Calculated properties

orthorhombic Mg2PPd6 (Immm) | r2SCAN meta-GGA | ΔEf -0.61 eV/atom
monoclinic F7PtY (P21/c) | r²SCAN0 | ΔEf -2.96 eV/atom
monoclinic O7P2Si | r²SCAN+rVV10 | ΔEf -2.56 eV/atom
perovskite CdO3Sn | r²SCAN+rVV10 | ΔEf -1.71 eV/atom
CuGa2AsTe2 (I-4m2) | r2SCAN meta-GGA | ΔEf -0.36 eV/atom
monoclinic Li4O12Sn2Ti3 (C2/c) | HSE06 hybrid DFT | ΔEf -2.45 eV/atom
tetragonal Ge2Os2Th (I4/mmm) | rev-vdW-DF2 | ΔEf -0.42 eV/atom
monoclinic As3Ga5Te3 (Pc) | rev-vdW-DF2 | ΔEf -0.30 eV/atom
cubic FY3Zr (Pm-3m) | r²SCAN+rVV10 | ΔEf -0.96 eV/atom
monoclinic Ag2O4SiZn (Pc) | r²SCAN+rVV10 | ΔEf -1.63 eV/atom
Zn3BeS4 (R3m) | HSE06+D3 | ΔEf -0.98 eV/atom
monoclinic As4Sc8Se3 (C2/m) | r2SCAN meta-GGA | ΔEf -1.58 eV/atom
orthorhombic BaCuLaSe3 (Pnma) | r2SCAN meta-GGA | ΔEf -1.88 eV/atom
2H-Se2W | optB86b-vdW | ΔEf -0.55 eV/atom [observed: formation enthalpy = -0.6402 eV/atom (298 K)]
orthorhombic Au2La3N (Cmcm) | r²SCAN+rVV10 | ΔEf -1.07 eV/atom
monoclinic Al2Lu4O9 | r2SCAN meta-GGA | ΔEf -3.66 eV/atom
Sc2MoO6 (P321) | r²SCAN+U | ΔEf -3.05 eV/atom
orthorhombic Ga2GeNa2S6 (Fdd2) | r²SCAN+rVV10 | ΔEf -0.96 eV/atom
ZnBeTe2 (P-4m2) | r2SCAN meta-GGA | ΔEf -0.50 eV/atom
orthorhombic Fe2Ga3Mn (Cmmm) | r2SCAN meta-GGA | ΔEf -0.15 eV/atom
LaMg4Zn2 (Pnnm) | r2SCAN meta-GGA | ΔEf -0.19 eV/atom
cubic Al2CTi6 (Fm-3m) | r2SCAN meta-GGA | ΔEf -0.45 eV/atom
orthorhombic Ca5N5P (Pbcm) | r2SCAN meta-GGA | ΔEf -1.19 eV/atom
orthorhombic Ba3LiO21Ta3Ti5 (Cmc21) | DFT-LDA | ΔEf -3.37 eV/atom